First-principles data

| formula | system | method | remark | Zn 2p3/2 core-level shift with respect to the substrate line [eV] | initial-state contribution to the Zn 2p3/2 core-level shift relative to the substrate peak [eV] | final-state term of ΔE_B(Zn 2p3/2) relative to the substrate peak [eV] |
|---|---|---|---|---|---|---|
| clean wz-ZnO(10-10) surface | surface Zn atom (bonded to H and 2 O; 0.3 Å above the adsorbate-free surface's top heavy atom) beside reacted Si2H6 (split into H4Si2 (on O and Zn) and 2 × H (on Zn)), coverage 0.75 per nm² | r2SCAN ΔSCF on r2SCAN+rVV10 geometries | its lab check passed, but had no case like this; other products may be lower | 0.46 | 0.54 | -0.08 |